First-principles data

[HISS] H-decorated O vacancy near the interface of amorphous HfO2 on amorphous In2O3, within non-crystalline In2O3, 0.6 Å from interface no. 1 (remark: one site in one model; one charge is only metastable; the glass itself may hold the carrier; the passivant doesn't stay bonded at the defect; includes a wider rearrangement of the stack; the same calculation in HSE06 missed its lab check): +3/+1 CTL referenced to the VBM of amorphous In2O3 = 3.19 eV